Q: What does transition-state theory on HSE06-D3(BJ)//r²SCAN+rVV10 (no better than guessing on published processes) give for the initial uptake of SiCl4 with no inhibitor on bare Si0.5Ge0.5(100), with buckled dimers (p(2×2)) versus amorphous SiO2 with 4.1 OH per nm² (P$_{prec}$ = 10 Pa) (remark: r2SCAN+rVV10 missed its lab check on sticking probabilities; first steps on ideal surfaces, not a film's selectivity; one patch of a glass that a learned potential made; the limits are for a further step that takes 1 s or no time; the reference surface relaxed to a lower form; the slab has a lower form; this approach missed its lab check on selectivity; uptake on bare SiGe is rough)?
A: The lower limit of log10 of the uptake rate on bare SiGe over that on SiO2 (600 °C) is 3.9 and the upper limit of log10 of the uptake rate on bare SiGe over that on SiO2 (600 °C) is 5.4.